DFT results

Calculations on the Te$_\text{O}$ defect in monoclinic ZrO$_2$ (space group P2$_1$/c) (charge +2, on the O site with 3 Zr at 2.05 to 2.16 Å, atom: O with 3 Zr at 2.14 to 2.30 Å and 1 Te at 2.20 Å, 2.2 Å from the defect) with HSE06 ΔSCF on r2SCAN geometries (remark: such values missed their lab check) yield an O 1s binding energy shift with respect to the corresponding site in the pristine bulk of 0.75 eV and an O 1s core-level shift with respect to the site-averaged pristine bulk value of 0.50 eV. With r2SCAN ΔSCF on r2SCAN+rVV10 geometries, we obtain for a surface O atom (bonded to 5 La; 3.2 Å below the adsorbate-free surface's top heavy atom) beside the adsorbed product of the step O-H* + O-Hf(C5H5)(NMe2)2* → (O)2Hf(C5H5)(NMe2)* + HNMe2 (earlier: HfCp(NMe2)3 binds at O-H and loses NMe2 as HNMe2) on hydroxylated hexagonal La$_2$O$_3$(0001) surface at a coverage of 10.0 OH nm⁻² (coverage 0.83 × 10¹⁴ cm⁻²) (remark: its lab check passed, but had no case like this; one of several forms of this termination; the surface is metastable, as it has a lower form; the substrate's O line converged slowly; the product may have lower forms; a little less sure, as it converged slowly) an O 1s BE shift from the substrate signal of -0.36 eV and an O 1s final-state shift vs. the substrate line of -0.15 eV. Calculations on an O atom (bonded to 2 H, and to Ge of the surface) of intact adsorbed H2O on clean Ge(100)-p(2×2) with buckled dimers (coverage 0.78 × 10¹⁴ cm⁻²) with PBEsol ΔSCF on r2SCAN+rVV10 geometries (remark: not checked against measurements) yield a XPS chemical shift of O 1s vs. O bonded to 2 H in H$_2$O(g) of -0.99 eV. Calculations on an O atom (bonded to 3 In at 2.07 to 2.15 Å; 2.4 Å from the defect's centre; 2.6 Å into the amorphous InGaZn4O7 from the interface) at an O vacancy (charge 0; 1.4 Å into the amorphous InGaZn4O7 from the interface) in a stack of bilayer of a-Al$_2$O$_3$ on top of a-InGaZn$_4$O$_7$ with HSE06 ΔSCF (remark: atoms' shifts narrowly missed their lab check; one small model of the interface) yield a ΔE$_B$(O 1s) referenced to the average line position inside the a-InGaZn$_4$O$_7$ layer without the defect of -0.41 eV. Calculations on an O atom (bonded to 2 Si at 1.60 to 1.66 Å with an angle of 136°; 3.3 Å from the defect's centre; 0.6 Å into the Si from the interface) at a Si dangling bond (backed by three Si, a model of the Pb1 centre) with P in place of the Si (charge 0; 0.6 Å into the Si from the interface) in a stack of SiO$_2$ on (001)-oriented Si with PBEsol ΔSCF on HSE06 geometries (remark: atoms' shifts narrowly missed their lab check; one small model of the interface) yield a change in the same atom's O 1s binding energy on introducing the defect of 0.06 eV, an initial-state part of the defect-induced O 1s BE shift (same atom, with vs. without the defect) of 0.04 eV and a final-state contribution to the O 1s core-level shift relative to the same atom without the defect of 0.02 eV. With r2SCAN ΔSCF on HSE06 geometries, we obtain for an O atom (bonded to 1 Si at 1.57 Å and 1 Hf at 2.10 Å with an angle of 139°; 2.6 Å from the defect's centre; 1.8 Å into the amorphous SiO2 from the SiO2/HfO2 interface nearest the channel's lower face) at interstitial H (charge -1; 2.0 Å into the amorphous SiO2 from the Si0.75Ge0.25/SiO2 interface at the channel's lower face) in a stack of HfO$_2$/SiO$_2$ on strained Si$_{0.75}$Ge$_{0.25}$(001) with the in-plane lattice constant of Si (remark: atoms' shifts narrowly missed their lab check; one small model of the interface; the alloy is an ordered stand-in; atoms move off their sites) a change in the same atom's O 1s binding energy on introducing the defect of -2.38 eV. With r2SCAN ΔSCF on HSE06 geometries, we obtain for an O atom (bonded to 1 Si at 1.66 Å and 2 Hf at 2.11 to 2.28 Å; 4.7 Å from the defect's centre; 0.4 Å into the amorphous SiO2 from the SiO2/HfO2 interface nearest the channel's upper face) at an O vacancy (charge 0; 0.5 Å into the amorphous SiO2 from the SiO2/HfO2 interface nearest the channel's upper face) in a stack of (001) silicon with HfO$_2$ over an interlayer of SiO$_2$ (remark: atoms' shifts narrowly missed their lab check; one small model of the interface; a final state kept from drawing electrons into an empty level) an O 1s binding energy shift with respect to the average peak position within the amorphous SiO$_2$ on top of the channel without the defect of -0.13 eV. With PBEsol ΔSCF on r2SCAN+rVV10 geometries, we obtain for an O atom (in Cl2OV; bonded to V, and to Hf of the surface) of the adsorbed product of the step O-H* + VOCl3 → O-VOCl2* + HCl on hydroxylated monoclinic HfO$_2$(-111) surface (2.3 terminal OH/nm², 2.3 bridging OH/nm²) (coverage 0.76 × 10¹⁴ cm⁻²) (remark: not checked against measurements; the product may have lower forms) a ΔBE(O 1s) vs. O bonded to V in VOCl$_3$(g) of -2.66 eV. Calculations on an O atom (bonded to C and Ti, and to Cu of the surface; one of 3 alike) of intact adsorbed Ti(OiPr)4 on bare Cu(111) (coverage 0.67 per nm²) with RPBE ΔSCF on r2SCAN+rVV10 geometries (remark: not checked against measurements) yield a core-level O 1s binding-energy shift (relative to O bonded to C and Ti in gaseous Ti(OiPr)4, after adding the adsorbate-free surface's work function) of 0.03 eV. Calculations on an O atom (neighbours Zn at 1.94 Å (which has 3 O), Zn at 2.03 Å (4 O), In at 2.19 Å (6 O), In at 2.28 Å (6 O); 2.77 Å from the defect) at an O vacancy holding one H (charge -1; as H on metal; the missing O was bonded to 4 Zn; nearest metals Zn at 1.8 Å, Zn at 1.8 Å, Zn at 2.0 Å, Zn at 2.1 Å and Zn at 2.9 Å) in amorphous In-Zn oxide (In:Zn = 1:2) with HSE06 ΔSCF on r2SCAN geometries (remark: not checked against measurements; a learned potential made the glass; it may ionize in a larger cell; metals trap two of the electrons, and in HSE06 such forms are almost never as stable as charge +1; without the cell's charged background, about 0.2 eV higher per unit of positive charge) yield an O 1s XPS binding energy shift vs. the mean over O atoms in the defect-free film of 0.23 eV. With PBEsol ΔSCF on HSE06 geometries, we obtain for an O atom (bonded to 4 Al at 1.88 to 2.02 Å; 4.5 Å from the defect's centre; 2.8 Å into the amorphous Al2O3 from the interface at the Si face (0001) of 4H-SiC) at interstitial H (charge +1; 1.2 Å into the amorphous Al2O3 from the interface at the Si face (0001) of 4H-SiC) in a stack of Al$_2$O$_3$/4H-SiC(0001) (remark: atoms' shifts narrowly missed their lab check; one small model of the interface) a change in the same atom's O 1s binding energy on introducing the defect of 0.26 eV, an initial-state part of the defect-induced O 1s BE shift (same atom, with vs. without the defect) of 0.26 eV and a final-state contribution to the O 1s core-level shift relative to the same atom without the defect of 0.00 eV. With HSE06 ΔSCF, we obtain for an O atom (bonded to 2 Si at 1.62 to 1.68 Å with an angle of 118°; 3.1 Å from the defect's centre; 4.0 Å into the amorphous SiO2 from the interface at the Si face (0001) of 4H-SiC) at interstitial H (charge +1; 1.4 Å into the amorphous SiO2 from the interface at the Si face (0001) of 4H-SiC) in a stack of nitrided SiO2 on the polar faces of 4H-SiC (remark: atoms' shifts narrowly missed their lab check; one small model of the interface) a change in the same atom's O 1s binding energy on introducing the defect of 0.91 eV. Calculations on an O atom (bonded to 4 Hf at 2.14 to 2.31 Å; 2.3 Å from the defect's centre; 5.2 Å into the monoclinic HfO2 from the interface) at an O vacancy (charge +1; spin moment 1 μB; 5.9 Å into the monoclinic HfO2 from the interface) in a stack of HfO$_2$ (monoclinic, (001) orientation) on SiO$_2$ (amorphous) with r2SCAN ΔSCF on HSE06 geometries (remark: atoms' shifts narrowly missed their lab check; one small model of the interface; the mean of any spin-split line) yield a change in the same atom's O 1s binding energy on introducing the defect of 0.45 eV. With PBEsol ΔSCF on r2SCAN+rVV10 geometries, we obtain for an O atom (bonded to C; one of 2 alike) of intact adsorbed CoCp(CO)2 on bare GaAs(110) (coverage 0.74 per nm²) (remark: not checked against measurements; less sure, as electrons probably drifted into a level that the hole pulls down) a core-level O 1s binding-energy shift (relative to O bonded to C in gaseous CoCp(CO)2) of -0.47 eV. With r2SCAN ΔSCF on HSE06 geometries, we obtain for an O atom (bonded to 3 Al at 1.75 to 1.89 Å; 4.4 Å from the defect's centre; 1.0 Å into the amorphous Al2O3 from the interface) at an O vacancy (charge +2; 1.0 Å into the amorphous Al2O3 from the interface) in a stack of a-Al$_2$O$_3$/β-Ga$_2$O$_3$(-201) (remark: atoms' shifts narrowly missed their lab check; one small model of the interface; the glass has partly ordered; includes this model's interface dipole) an O 1s CLS vs. the mean O 1s line in pristine β-Ga$_2$O$_3$ of 1.27 eV. Calculations on an O atom (neighbours Ga at 1.85 Å (which has 4 O), Zn at 1.93 Å (4 O), Zn at 2.09 Å (3 O), Zn at 2.13 Å (3 O); 3.22 Å from the defect) at an O vacancy (charge 0; the missing O was bonded to 1 Ga and 3 Zn; nearest metals Zn at 1.5 Å, Zn at 1.6 Å, Zn at 1.9 Å, Ga at 1.9 Å and Zn at 3.7 Å) in amorphous ternary oxide containing gallium and zinc in a mole ratio of 1 to 1 with r2SCAN ΔSCF (remark: not checked against measurements; a learned potential made the glass) yield an O 1s XPS binding energy shift vs. the mean over O atoms in the defect-free film of -0.45 eV.